DFT results

* V(110)/monolayer WSe2 junction: r2SCAN+rVV10 unrelaxed work of separation 1.51 J/m², spacing 2.32 Å, work function of the contact 4.94 eV, change of vacuum level on adding the sheet -0.680 eV